Calculated properties

* bare Mo(110), surface Mo atom (bonded to H and 10 Mo; level with the adsorbate-free surface's top heavy atom; one of 2 alike) beside the adsorbed product of the step N2H4 → NHNH2* + H* (N2H4 dissociates at a bond to H), coverage 0.89 per nm²: RPBE ΔSCF on r²SCAN+rVV10 geometries (remark: the product may have lower forms) BE(Mo 3d5/2) relative to the Fermi edge with single-line experimental calibration 227.66 eV, XPS chemical shift of Mo 3d5/2 from the substrate component -0.24 eV